Simulation summary

Cl_i defect in amorphous In-Ga-Zn oxide, cation ratio In:Ga:Zn = 2:3:1 (at a site where it rests at charge -1 as a chloride ion, with Cl bonded to In at 2.45 Å, Ga at 2.68 Å, In at 2.89 Å, Fermi level at the conduction band minimum, against ½Cl2) was studied in DD-PBE0 (remark: a learned potential made the glass; not checked against measurements; one site in one model; includes a lasting rearrangement of the glass), where its formation energy of the defect in the -1 charge state equals -0.65 eV.

An In atom (bonded to 7 O; to 6 O without the defect; 3.56 Å from the defect) at an O vacancy holding one H (charge -1; as H on metal; the missing O was bonded to 3 In and 1 Ga; nearest metals Ga at 1.7 Å, In at 1.8 Å, In at 2.5 Å, Ga at 3.6 Å and Ga at 3.7 Å) in amorphous In-Ga oxide (In:Ga = 1:1) was studied in DFT (r2SCAN) (remark: not checked against measurements; a learned potential made the glass; metals trap two of the electrons, and in HSE06 such forms are almost never as stable as charge +1; without the cell's charged background, about 0.2 eV higher per unit of positive charge; with the core hole its sign may differ), where its In 1s binding energy shift in the initial-state approximation, relative to the In mean in the pristine film equals 0.46 eV and its initial-state ΔBE(In 1s) vs. the same atom without the defect equals 0.02 eV.

V_O defect in amorphous Ga2O3 (180-atom sample no. 1) was studied in DD-PBE0 (remark: a learned potential made the glass; not checked against measurements; the highest saddle's energy is only estimated), where its percolation threshold energy for long-range hopping above the most stable site, charge state +2 equals 2.01 eV.

Within r2SCAN+rVV10//rev-vdW-DF2, the loss of one O atom from adsorbed CH3CO to the Mo(321) surface, leaving CH3C* and O* (remark: not checked against measurements) is found to have a ΔE_rxn (species adsorbed separately) of -1.63 eV.

Within binary-encounter-Bethe (BEB) theory on Hartree-Fock orbitals with an ωB97M-V threshold, gaseous MeSO3H (name: methanesulfonic acid) (remark: not checked against measurements) is found to have a Maxwellian-averaged ionization rate coefficient at an electron temperature of 2 eV of 5.2e-17 m³/s, a Maxwellian-averaged ionization rate coefficient at an electron temperature of 3 eV of 6.5e-16 m³/s, a Maxwellian-averaged ionization rate coefficient at an electron temperature of 5 eV of 6.2e-15 m³/s and a Maxwellian-averaged ionization rate coefficient at an electron temperature of 10 eV of 4.4e-14 m³/s.

Within ωB97X-D3(BJ), gaseous CH2CN⁺ (singlet, cation of: cyanomethyl radical) is found to have a length of the C–H bond of 1.093 Å, a C–C interatomic distance of 1.368 Å and a length of the C–N bond of 1.167 Å.

The reaction Cu* + 2 Cl* + NMe3(g) → Cu vacancy + CuCl2(NMe3)(g) at a top Cu atom (originally bonded to 4 Cl) on CuCl2(001) surface (1.67 nm² cell) was studied in r2SCAN+rVV10 (remark: not checked against measurements; a lower magnetic state may exist), where its net reaction energy per atom removed equals 1.99 eV.

the gas-phase electron–Mo(O)H collision process yielding the MoO⁺ fragment ion, a neutral H atom and 2 free electrons was studied in ωB97M-V//ωB97X-D3(BJ) (remark: not checked against measurements; a ground state's spin is unsure), where its 0 K thermochemical limit for the reaction equals 10.53 eV.

Within r2SCAN on HSE06 geometries, the O_{i}–Hf_{Si} pair in α-quartz SiO2 (space group P3221) (charge -1, spin 1/2, about C1 symmetry, nucleus: Si with 4 O at 1.59 to 1.63 Å, 2.96 Å from the atom with the most spin) (remark: the isotropic part lacks core polarization) is found to have a Si-29 contact hyperfine constant of 1.32 MHz and an A_dip(²⁹Si) (A∥ = A_iso + 2A_dip) of -0.42 MHz.

the gas-phase dissociation Si(iPr)4 → Si(iPr)3 + iPr was studied in ωB97M-V//ωB97X-D3(BJ) (remark: not checked against measurements), where its BDE at 0 K equals 3.58 eV.

Within DFT (r2SCAN), a Ga atom (with a share of the trapped electrons; neighbours O at 1.85, 1.88 and 2.02 Å; nearest metal In at 2.88 Å; 1.4 Å from the defect) at an O vacancy (charge 0; the missing O was bonded to 2 In and 1 Ga; nearest metals Ga at 1.4 Å, In at 1.7 Å, In at 2.3 Å, Ga at 3.3 Å and Zn at 3.8 Å) in a-InGaZnO4 at a low density of 4.75 g/cm³ (remark: such values missed their lab check; a learned potential made the glass) is found to have a NQCC C_Q for Ga-71 of 25.3 MHz and an electric-field-gradient (EFG) asymmetry η of 0.34.

Within DFT-PBEsol, the band of the bend of OH bonded to Hf and Zr (mixed with the Hf-O stretch of OH bonded to Hf and Zr; the 3rd highest in wavenumber of 3 such; one mode per cell) at the reacting site after the step O-H* + HfCl4 → O-HfCl3* + HCl on hydroxylated (-111) surface of monoclinic ZrO2 with 4.5 bridging OH groups per nm² (1.3 nm² cell) (remark: not checked against measurements; the product may have lower forms) is found to have a surface-normal component of the infrared intensity per cell of 29 km/mol.

Within DFT (r2SCAN), C (space group Fd-3m) (in biaxial tension in (100), equal strains in the plane, free along its normal) is found to have a biaxial modulus in the linear elastic regime of 1211 GPa.

Within rev-vdW-DF2, the reaction Al(CH3CH(CH2)CH3)3Cl* → Al(CH3CH(CH2)CH3)3* + Cl* on Al/Rh-terminated RhAl(110) (remark: the barrier may be too low, as DFT didn't follow the whole path) is found to have an aluminum-chlorine distance in the activated complex (bond being broken) of 3.56 Å, an imaginary frequency of the transition state (magnitude, rigid slab) of 20 1/cm, a q_Bader(ads) at the TS of -0.66 e and an E_ZPE(TS) − E_ZPE(IS) of 0.02 eV.

Within rev-vdW-DF2//r2SCAN+rVV10, the reaction Co* + WF6(g) → [1 W in Co's place, with 4 F adsorbed]* + CoF2(g) at a top Co atom (originally bonded to 5 O) on clean CoO(100) (1.42 nm² cell) (remark: not checked against measurements; its electronic state is in doubt; the new atom lies far from the old one's site) is found to have a ΔE_conv of -0.23 eV.

wurtzite Zn0.67Mg0.33O with Na on 4.17% of the cation sites and compensating vacancies on 2.08% of the O sites (stress-free, one quasi-random Zn30Mg16Na2O47 cell, single domain) was studied in DFT (r2SCAN) (remark: not checked against measurements), where its C11 equals 188 GPa, its C12 equals 109 GPa, its C13 equals 96 GPa, its C33 equals 170 GPa and its C44 equals 41 GPa.